Simulation summary

[r2SCAN meta-GGA] Ir-Pd-Ni compound Ir4PdNi (Amm2): D_calc = 18.61 g cm⁻³, average nearest-neighbor distance = 2.653 Å, lattice constant a = 4.402 Å, b-axis length = 2.717 Å, c = 13.94 Å, average nearest-neighbor distance at the 12-coordinate Ir site = 2.702 Å
[DFT (PBEsol)] lutetium germanide LuGe3 (Cmcm): Debye characteristic temperature from elastic data = 325.2 K
[HSE06 hybrid DFT] Hf4MnRh3 (P4/mmm), +0.8% uniaxial strain along [110]: average volume per atom = 16.9 Å³/atom
[r²SCAN+D3(BJ)] C9H5N (P-1), +0.75% biaxial strain in the (001) plane: lattice constant a = 3.786 Å, b-axis length = 8.861 Å, c = 10.16 Å, D_calc = 1.286 g cm⁻³, average nearest-neighbor distance = 1.148 Å, smallest first-neighbour distance of hydrogen = 1.081 Å